formula, symmetry, case, method, remark, result
Tl2TeCl2Br4, C2/m, -, mTASK, -, mh* (harmonic average over directions) 2.269 m_0
ZrTi2SnSe8, P2, -, r²SCAN+D3(BJ), -, heat of formation -1.1 eV per atom
iron(II) niobate (001) surface, C2/m, 6.0 Å thick layer, PBEsol, -, maximum local spin moment 3.291 μ_B
CaNiSb2 (100) surface, P4/nmm, 4.3 Å thick layer, PBEsol, -, surface energy σ 0.7 J/m2
PuPt2, Fd-3m, "aluminum substitutional on platinum (Al_Pt), 1/16 substitution", PBEsol+SOC, -, average DOS within approximately ±0.4 eV of the Fermi level 1.849 states/eV per atom; total magnetization of the cell 38.84 μ_B; maximum local spin moment 4.789 μ_B; largest single-atom μ_orb (magnitude) 2.630 μ_B
Co3Si (100) surface, Pmmn, 4.0 Å thick layer, PBEsol+DMFT, -, largest lasting magnetic moment of any d shell in the paramagnetic regime 0.984 μ_B; largest instantaneous d-shell magnetic moment 1.655 μ_B; quasiparticle mass enhancement 1/Z 2.440
Ti2MoC2Si, P3m1, "neutral Mo-on-Ti antisite (site 3 of 4), 48-atom cell, from the pure elements", LDA, doubtful: it includes the strain energy of another functional's geometry, E_form 1.7 eV
CsCl-type CoSi, Pm-3m, "Pd substituting for Co, 1 in 16", SevenNet-0 (machine-learned potential), -, substitution energy 0.4 eV
Ni2ZrGe2, I4/mmm, "silicon substitutional on germanium (Si_Ge), 1/10 substitution", BEEF-vdW, -, average DOS within approximately ±0.4 eV of the Fermi level 0.642 states/eV per atom
MgRhPdZn (110) surface, F-43m, 4.3 Å thick layer, vdW-DF-C09, -, calculated band gap 0.0 eV
Cr4Ga, I4/m, "vanadium substitutional on chromium, 8.33% V-doped", r²SCAN, "doubtful: the average over energy may be far from the value at the Fermi level itself, and can even change the other way", average DOS within approximately ±0.4 eV of the Fermi level 0.668 states/eV per atom
Y5ZrSb6, C2/m, "(010) surface, 12.8 Å film", r²SCAN+SOC, doubtful: it includes the strain energy of another functional's geometry, surface energy σ 1.1 J/m2